DFT results

According to HSEsol, Hf replacing Ca (HfCa) in Ca2AuZn4Si3 (space group P-4m2) (substitution level 1/8) has a mean density of states in a window of roughly ±0.4 eV centred on E_F of 0.207 states/eV per atom. According to r2SCAN meta-GGA, Zr substituting for Hf in MgHfPd2 (space group Fm-3m) (1 in 8) has a mean density of states in a window of roughly ±0.4 eV centred on E_F of 0.570 states/eV per atom. According to r2SCAN meta-GGA, neutral interstitial In (In(i)) in Ca5InGa2 (space group Fmmm) (32 atoms/cell) has a mean density of states in a window of roughly ±0.4 eV centred on E_F of 0.649 states/eV per atom. According to r2SCAN meta-GGA, Te replacing S (TeS) in Pd3Sn2S2 (space group I213) (substitution level 1/8) has a mean density of states in a window of roughly ±0.4 eV centred on E_F of 0.315 states/eV per atom. According to HSE06 hybrid DFT, a neutral La-site vacancy (VLa) (next to 3 Bi and 3 Te) in La6Bi3SbTe2 (space group C2/m) (36 atoms/cell) has a mean density of states in a window of roughly ±0.4 eV centred on E_F of 0.215 states/eV per atom. At the DFT (PBEsol) level, La3CuAl3Si2 (space group P-62m) shows a mean density of states in a window of roughly ±0.4 eV centred on E_F of 0.478 states/eV per atom. At the r2SCAN meta-GGA level, Ba2Pt4InSn (space group P-3m1) shows a mean density of states in a window of roughly ±0.4 eV centred on E_F of 0.418 states/eV per atom. At the DFT-LDA level, AgGeSiP3 (space group P1) shows a mean density of states in a window of roughly ±0.4 eV centred on E_F of 0.155 states/eV per atom. According to DFT (PBEsol), Si substituting for Sb in CoNi2Sb (space group P4/mmm) (1 in 8) has a mean density of states in a window of roughly ±0.4 eV centred on E_F of 0.925 states/eV per atom. At the DFT (PBEsol) level, Co replacing Ni (CoNi) (site 3 of 5) in FePtNi5 (space group R3m) (dopant: Co, 20%) shows a mean density of states in a window of roughly ±0.4 eV centred on E_F of 1.208 states/eV per atom, a spin polarization near the Fermi level of -58.00 %, a net spin magnetic moment per cell of 7.193 μB and a maximum site-projected spin moment of 2.594 μB. At the r2SCAN+SOC level, ScPdNiGa (space group F-43m) shows a mean density of states in a window of roughly ±0.4 eV centred on E_F of 0.565 states/eV per atom. According to DFT (PBEsol), a neutral Al-on-C antisite defect (AlC) (next to 6 W) in NbWAlC (space group P-3m1) (32 atoms/cell) has a mean density of states in a window of roughly ±0.4 eV centred on E_F of 0.391 states/eV per atom. At the DFT (PBEsol) level, a neutral Al-on-Fe antisite defect (AlFe) in CaFe2Al3 (space group Cmcm) (24 atoms/cell) shows a mean density of states in a window of roughly ±0.4 eV centred on E_F of 0.628 states/eV per atom, a spin polarization near the Fermi level of -14.12 %, a net spin magnetic moment per cell of 8.044 μB and a maximum site-projected spin moment of 1.595 μB. At the mBEEF level, Ti replacing Sn (TiSn) in Cr3Si-type Mo3Sn (substitution level 1/8) shows a mean density of states in a window of roughly ±0.4 eV centred on E_F of 0.573 states/eV per atom. At the TPSS level, Mg3PdAl3Sn2 (space group P-62m) shows a mean density of states in a window of roughly ±0.4 eV centred on E_F of 0.281 states/eV per atom. At the HISS level, In replacing Zn (InZn) (6-fold site) in ScZn2 (space group P63/mmc) (substitution level 1/24) shows a mean density of states in a window of roughly ±0.4 eV centred on E_F of 0.513 states/eV per atom. According to HSE06 hybrid DFT, neutral interstitial Pt (Pt(i)) in SrPt4ZnSb (space group P-1) (42 atoms/cell) has a mean density of states in a window of roughly ±0.4 eV centred on E_F of 0.234 states/eV per atom. At the LAK level, Be2Zr (space group Cmmm) shows a mean density of states in a window of roughly ±0.4 eV centred on E_F of 0.584 states/eV per atom. According to DFT (PBEsol), Nb6AgHg3 (space group Amm2) has a mean density of states in a window of roughly ±0.4 eV centred on E_F of 0.612 states/eV per atom, a Voigt–Reuss–Hill shear modulus of 49.03 GPa, a Young's modulus (Voigt–Reuss–Hill average) of 131.9 GPa, a highest Γ-point phonon frequency of the simulation cell of 241.4 cm^-1, an enthalpy of mixing ΔH_mix from the I4/mmm end members Nb3Ag2 and Nb3Hg2 of -11.25 meV per atom and a ν (Hill average) of 0.345. According to DFT (PBEsol), Ge replacing Si (GeSi) in gamma-pentaniobium trisilicide (substitution level 1/12) has a mean density of states in a window of roughly ±0.4 eV centred on E_F of 0.663 states/eV per atom. At the r2SCAN meta-GGA level, a neutral O-site vacancy (VO) (next to 2 Hf and 1 Ti) in Hf2WTiO8 (space group C2) (36 atoms/cell) shows a mean density of states in a window of roughly ±0.4 eV centred on E_F of 0.226 states/eV per atom, a spin polarization near the Fermi level of 79.80 %, a net spin magnetic moment per cell of 5.965 μB and a maximum site-projected spin moment of 0.696 μB. At the DFT (PBEsol) level, TaMo6 (space group R-3) shows a mean density of states in a window of roughly ±0.4 eV centred on E_F of 0.556 states/eV per atom. At the MS-PBEl level, a neutral W-on-Y antisite in YWO4 (space group Cmmm) (24-atom cell) shows a mean density of states in a window of roughly ±0.4 eV centred on E_F of 0.424 states/eV per atom. According to optPBE-vdW, a neutral Cu-on-Zn antisite defect (CuZn) in Ti3CuZn2 (space group P4/mmm) (24 atoms/cell) has a mean density of states in a window of roughly ±0.4 eV centred on E_F of 1.206 states/eV per atom.